Calculated properties

Compound & Space group & Case & Functional & Remark & Result \\
\hline
InGaZnO$_{4}$ & P2/m, no. 10 & vanadium atom occupying a Ga lattice site, ordered cations, spin moment of 1 μB in the +1 charge state and 2 μB in the 0 charge state & HISS & the carrier changes its orbital on the way; such barriers missed their lab check, and real ones can be far lower & E$_{b}$,n (classical, CC diagram, q = +1 before capture) 0.00 eV; Marcus barrier for electron capture in charge state +1 0.00 eV; Marcus barrier for hole capture in charge state 0 0.30 eV \\
amorphous In-Ga-Zn oxide (In:Ga:Zn = 1:3:2) & - & In atom (bonded to 5 O; 2.56 Å from the defect) at an O vacancy holding one H (charge +1; as H on metal; the missing O was bonded to 2 In, 1 Ga and 1 Zn; nearest metals Ga at 1.7 Å, In at 2.1 Å, In at 2.6 Å, Zn at 2.6 Å and Ga at 3.7 Å) & DFT (r2SCAN) & not checked against measurements; a learned potential made the glass; without the cell's charged background, about 0.2 eV higher per unit of positive charge; with the core hole its sign may differ & initial-state chemical shift of the In 1s binding energy from its mean in the defect-free film 0.71 eV; In 1s BE shift (initial state only, same atom, defective minus pristine) 0.52 eV \\
Au$_{4}$Al & P2$_{1}$3, no. 198 & after r2SCAN structural relaxation & LAK + Boltzmann transport with a constant mean free path & not checked against measurements & orbital contribution to the transverse MR ratio (3-axis avg., B·λ = 100 T·nm) 4.2 %; orbital contribution to the transverse MR ratio (3-axis avg., B·λ = 1000 T·nm) 110 %; orbital LMR at B × MFP = 100 T nm (mean of three axes) 2.0 %; orbital LMR at B × MFP = 1000 T nm (mean of three axes) 30 % \\
fcc Rh(111) / 4 atomic planes of Mo2N (fcc metal with ordered N in half of its octahedral holes)(001) / fcc Rh(111) junction & - & stack listed bottom to top, 15:5:15 surface unit cells, maximum strain 2.5%, twist between close-packed rows of successive crystals 4° then 4°, leads twinned & DFT (r2SCAN) & an idealized interface & lower Rh/Mo$_{2}$N interfacial interlayer spacing 2.29 Å; shortest interfacial Rh-N distance, bottom Rh to Mo$_{2}$N 2.18 Å; shortest interfacial Rh-Mo distance, bottom Rh to Mo$_{2}$N 2.43 Å \\
Si dangling bond (backed by two Ge and one O) with added NH2 near the interface of HfO2/SiO2 on Si0.75Ge0.25(001) strained to Si & - & 0.4-Å depth in Si$_{0.75}$Ge$_{0.25}$ relative to interface 4, where the lower (001) face of Si$_{0.75}$Ge$_{0.25}$ meets SiO$_{2}$ & DFT (r2SCAN) & one site in one model; the site was built around H, so may be tight; a lower structure may be missing; not checked against measurements & NH$_{2}$ binding energy (positive = bound) vs. the free radical, charge state 0 before and after 4.30 eV; binding energy (positive if bound) relative to a free NH2 radical (Fermi level at the VBM of Si0.75Ge0.25) 4.30 eV; binding energy (positive if bound) relative to a free NH2 radical (Fermi level at mid-gap of Si0.75Ge0.25) 4.30 eV; binding energy (positive if bound) relative to a free NH2 radical (Fermi level at the CBM of Si0.75Ge0.25) 4.21 eV \\
low quartz (SiO$_{2}$) & - & vacant Si site neighboring an As atom occupying a Si lattice site (VSi–AsSi), charge state -3 & DFT (r2SCAN) & such values missed their lab check; an unsure alignment; the frozen core may make Si's shifts 10 to 20% too large & initial-state Si 2p core-level binding energy shift relative to the pristine crystal for an atom 1.7 Å from the defect center -2.15 eV; initial-state Si 2p core-level binding energy shift relative to the pristine crystal for an atom 1.8 Å from the defect center -2.75 eV; initial-state Si 2p core-level binding energy shift relative to the pristine crystal for an atom 3.5 Å from the defect center -3.74 eV; initial-state Si 2p core-level binding energy shift relative to the pristine crystal for an atom 4.1 Å from the defect center -2.14 eV; initial-state Si 2p core-level binding energy shift relative to the pristine crystal for an atom 5.9 Å from the defect center -3.56 eV \\
wurtzite GaN & - & Na atom occupying a Ga lattice site (NaGa), charge -1, spin 1/2, about Cs symmetry, nucleus: N with 3 Ga at 1.94 to 1.95 Å and 1 Na at 2.26 Å, with the most spin & hybrid DFT (HSE06) & - & ¹⁴N isotropic hyperfine coupling constant 27.4 MHz; ¹⁴N anisotropic hyperfine constant b (A∥ = a + 2b) 37.1 MHz; quadrupolar coupling constant C$_{Q}$ for nitrogen-14 4.14 MHz; EFG asymmetry parameter η 0.03; spin-up minus spin-down electron count in the atom's Voronoi cell 0.791 electrons; integrated s spin density inside the atomic PAW sphere 0.020 electrons \\
Cl dopant at the O site of amorphous Ga-Zn-O with cation ratio Ga:Zn = 2:1 & - & O site originally coordinated by two Ga at 1.82 and 1.84 Å and one Zn at 1.95 Å & hybrid DFT (HSE06) & a learned potential made the glass; not checked against measurements; one site in one model; includes a lasting rearrangement of the glass & (1+/1−) CTL below the CBM -0.37 eV \\
rutile (TiO$_{2}$) & - & B atom occupying an O lattice site (BO) & DD-RSH-CAM & an unsure finite-size correction & emission FWHM at 300 K for hole capture in charge state +4 0.77 eV \\
wurtzite-type GaN with zinc substituted on 12.5% and hafnium on 12.5% of the cation sites & - & fully relaxed Ga$_{36}$Zn$_{6}$Hf$_{6}$N$_{48}$ supercell, one special quasi-random structure & hybrid DFT (HSE06) & not checked against measurements & thickness-mode electromechanical coupling coefficient kt² 5.7 % \\
7 at.% F-doped silica glass (SiOF) modeled as Si$_{36}$F$_{8}$O$_{68}$ & - & one HF molecule, one amorphous cell, at its Si13O13 ring bottleneck, nearest atom 2.34 Å from the center in the gas-free matrix, minimum penetrant–matrix distance H–O 1.80 Å & transition-state theory on r2SCAN+rVV10 & not checked against measurements; the glass is a bond-switching model; uncertain by an order of magnitude or more; a real film may be far more permeable & decadic logarithm of the gas permeability coefficient in mol·m⁻¹·s⁻¹·Pa⁻¹ for that cell at infinite dilution and 200 °C -12.6; decadic logarithm of the gas permeability coefficient in mol·m⁻¹·s⁻¹·Pa⁻¹ for that cell at infinite dilution and 400 °C -13.1; decadic logarithm of the gas permeability coefficient in mol·m⁻¹·s⁻¹·Pa⁻¹ for that cell at infinite dilution and 900 °C -13.6 \\
gaseous SeH(SiMe3) & - & name: hydrido(trimethylsilyl)selenium & ωB97M-V//ωB97X-D3(BJ) & - & Se 4p component of the MO emptied upon vertical ionization 91 %; C 2p component of the MO emptied upon vertical ionization 6 %; root-mean-square radius of the orbital emptied on vertical ionisation 1.6 Å \\